Calculated properties

Lu(10-10) on top of ZnSnAs2(101) / r2SCAN+rVV10 / closest atomic contact across the interface: 2.69 Å / potential step due to the interface dipole: -0.894 eV
Re(10-10)/TeO3(11-20) / r2SCAN+rVV10 with HSE06 band edges (remark: this method failed a lab check: a barrier's change between two metals on one substrate) / n-type barrier height: -0.203 eV / p-type barrier height: 3.35 eV
LiPb(11-20) on top of Li2CN2(101) / r2SCAN+rVV10 / closest atomic contact across the interface: 2.12 Å / potential step due to the interface dipole: 1.30 eV
TiTe2(0001) on top of AlAs(110) / r2SCAN+rVV10 / closest atomic contact across the interface: 3.57 Å / potential step due to the interface dipole: 0.103 eV
Sr2Nb5O9(001)/Si(100) / r2SCAN+rVV10 with HSE06 band edges (remark: this method failed a lab check: a barrier's change between two metals on one substrate) / n-type barrier height: 0.695 eV / p-type barrier height: 0.420 eV
NiSi(111) on top of tetragonal GeO2(100) / r2SCAN+rVV10 (remark: this method failed a lab check: work of separation) / separation work: 1.42 J/m2
Ti2CuGa [Fm-3m] / r2SCAN / strain ε of the best symmetry-retaining coincidence lattice with ZnO(0001): 14.7 % / minimal coincident interface area (MCIA) with ZnO(0001) at 2% tolerance: 118 Å² / in-plane strain for the best simple epitaxial match to (0001)-oriented ZnO: 19.1 %
SiS2(100)/hexagonal MoTe2(0001) stack / r2SCAN+rVV10 with HSE06 band edges / valence band discontinuity ΔEv (positive if higher in SiS2): -1.77 eV / conduction band discontinuity ΔEc (positive if higher in SiS2): 0.900 eV
AuZn(110) on top of Pd(100), lattice match 4 / r2SCAN+rVV10 / separation work: 3.69 J/m2 / closest atomic contact across the interface: 2.46 Å / work function difference (AuZn minus Pd): -0.268 eV
CuGaS2(110) on top of LiBr(110) / r2SCAN+rVV10 / separation work: 0.681 J/m2 / closest atomic contact across the interface: 2.52 Å / potential step due to the interface dipole: 0.880 eV
hexagonal CuAlO2(11-20) on top of RbTbSe2(10-14) / r2SCAN+rVV10 / separation work: 0.811 J/m2 / closest atomic contact across the interface: 2.38 Å / potential step due to the interface dipole: 0.301 eV
Ir(100) on top of CaTiO3(010) / r2SCAN+rVV10 (remark: this method failed a lab check: work of separation) / separation work: 2.34 J/m2
Fm-3m Pd(100) on Fd-3m C(100), fit 4 / r2SCAN+rVV10 with HSE06 band edges (remark: this method failed a lab check: a barrier's change between two metals on one substrate) / n-type barrier height: 3.92 eV / p-type barrier height: 1.38 eV; vs experiment: Pd on C (diamond): Schottky barrier for holes -0.27 eV (hydrogen-terminated surface)
SrPd5(0001) on top of InSe(0001) (P-6m2) / r2SCAN+rVV10 / closest atomic contact across the interface: 2.40 Å / potential step due to the interface dipole: -0.502 eV
iron diboride (100) surface [Pnma], spin polarisation off / r2SCAN / specific surface energy: 2.9 J/m2
CoGa3(111) on top of LaCu2(0001), lattice match 2 / r2SCAN+rVV10 / separation work: 2.67 J/m2 / closest atomic contact across the interface: 2.37 Å / work function difference (CoGa3 minus LaCu2): 0.127 eV